TiWAlC in P63mc by GGA-PBEsol → electronic DOS in a window of about ±0.4 eV centered on the Fermi energy 0.407 states/eV per atom
InAlPSb in P3m1 by GGA-PBE → electronic DOS in a window of about ±0.4 eV centered on the Fermi energy 0.119 states/eV per atom
copper by LDA → electronic DOS in a window of about ±0.4 eV centered on the Fermi energy 0.288 states/eV per atom
Ta2MoCo in Fm-3m by GGA-PBEsol → electronic DOS in a window of about ±0.4 eV centered on the Fermi energy 0.723 states/eV per atom, spin polarization P close to the Fermi level 26.28 %, maximum atom-resolved spin moment 0.960 μB
CoRhNi2Cu2 in P3m1, 1 + 1 superlattice by LDA → electronic DOS in a window of about ±0.4 eV centered on the Fermi energy 1.188 states/eV per atom, spin polarization P close to the Fermi level -38.55 %, maximum atom-resolved spin moment 1.582 μB
NiAgCu2 in P4/mmm by GGA-PBE (remark: doubtful) → electronic DOS in a window of about ±0.4 eV centered on the Fermi energy 0.563 states/eV per atom
NiPtFe2 in P4/mmm, 1 + 1 superlattice by RPBE → electronic DOS in a window of about ±0.4 eV centered on the Fermi energy 0.784 states/eV per atom, spin polarization P close to the Fermi level -52.32 %, maximum atom-resolved spin moment 2.798 μB
Mn2Pt3Ni3 in Pmmm by r²SCAN → electronic DOS in a window of about ±0.4 eV centered on the Fermi energy 0.630 states/eV per atom, spin polarization P close to the Fermi level -7.26 %, maximum atom-resolved spin moment 3.787 μB
BaSrAl8 in P4/mmm, 1 + 1 superlattice by AM05 → electronic DOS in a window of about ±0.4 eV centered on the Fermi energy 0.278 states/eV per atom
Pd2SiGe in P21/c, 2 + 2 superlattice by optB88-vdW → electronic DOS in a window of about ±0.4 eV centered on the Fermi energy 0.312 states/eV per atom
ZrTaN2 in C2/m by WC → electronic DOS in a window of about ±0.4 eV centered on the Fermi energy 0.338 states/eV per atom
RuFe2 in Fmmm by revTPSS → electronic DOS in a window of about ±0.4 eV centered on the Fermi energy 1.020 states/eV per atom, spin polarization P close to the Fermi level 10.11 %, maximum atom-resolved spin moment 2.610 μB